DFT results

Crystal & Case & Method & Remark & Result \\
\hline
Al adatom on Al-terminated D513 Ni2Al3(0001) & ideal surface with the energetically preferred termination & DFT-r2SCAN & this method missed its lab check on pure metals' adatoms; uses lower magnetic states in which it wasn't relaxed; this ideal face wouldn't be stable in equilibrium & migration barrier 0.73 eV \\
TiSi2(131) surface step HCN(ad) → CH(ad) + N(ad) (Strukturbericht C54, Si/Ti-terminated, cell edges a < b < c) & - & RPBE//rev-vdW-DF2 & not checked against measurements; the surface itself rearranges & ΔE of reaction with adsorbates at infinite separation -1.06 eV \\